pristine Mo(110), dicarbonyl(methylcyclopentadienyl)(nitrosyl)molybdenum adsorbed, 1.12 nm² cell by rev-vdW-DF2//r2SCAN+rVV10 (remark: this method missed its lab check on desorption; the adsorbed molecule has a nearly broken bond) => energy of molecular adsorption, with negative values meaning bound -6.15 eV
pristine Ru(0001), bis(cyclopentadienyl)ruthenium adsorbed on a full inhibitor layer of ethanol (bound by EtOH → C2H5O* + ½ H2; 5.7 per nm²), less one molecule per cell,, 1.57 nm² cell by optB88-vdW//r2SCAN+rVV10 (remark: not checked against measurements) => energy of molecular adsorption, with negative values meaning bound -0.76 eV